First-principles data

crystal	case	theory	remark	result
amorphous Al2O3 surface with an OH density of 7.2 nm⁻²	reaction C4H11O3Si* + H* → C4H10 + H2O3Si* at a full inhibitor layer of butyltrihydroxysilane (bound by Si(nBu)(OH)3 + OH* → SiC4H11O3* + H2O; 3.6 per nm²), simulation cell cross-section 1.11 nm²	HSE06-D3(BJ)//r²SCAN+rVV10	r2SCAN+rVV10 missed its lab check on layers' densities and losses; one patch of a glass that a learned potential made; the slab has a lower form	reaction energy before product desorption -0.30 eV; reaction energy after desorption of the gaseous product 0.10 eV; energy cost of desorbing the volatile by-product 0.40 eV
BH3 adsorbed on the Ru(0001) surface precovered with 11.8 × 10^14 F atoms/cm²	cell cross-section 1.02 nm^2	RPBE//rev-vdW-DF2	the same calculation in rev-vdW-DF2 missed its lab check on clean surfaces	energy of adsorption (negative = exothermic) -0.51 eV; change in adsorption energy relative to the clean surface (positive = weaker binding) 1.86 eV
1L-BN on polar 1L-In2Te3 (α-In2Se3 type)	√3×√3 on 1×1 cells, rotated by 30°, the polar layer strained to fit, the polar layer's dipole towards BN, which lies on its fourfold side	optB86b-vdW	not checked against measurements	E_VBM − E_vac (top side) -4.568 eV; E_CBM w.r.t. the vacuum above the top surface -3.929 eV
near-interface regular Al–O bond, a-Al2O3 on a-InGa3Zn2O8	0.1 Å into the amorphous InGa3Zn2O8 from interface 1, total charge 0, reaction: among the atoms of Al-O + H2, a step that breaks In-O and H-H and forms In-H, Zn-O and O-H	HISS	one path at one site in one model; not checked against measurements	reaction energy, ΔE 0.94 eV